Simulation summary

When ordered RbI<sub>0.25</sub>Cl<sub>1.75</sub> (Amm2) is calculated with LDA (remark: doubtful: the cell and its end members may not have kept one structure), the ΔH<sub>mix</sub> relative to RbCl<sub>2</sub> (I4/mmm) and RbI<sub>2</sub> (I4/mmm) is 44.39 meV atom⁻¹.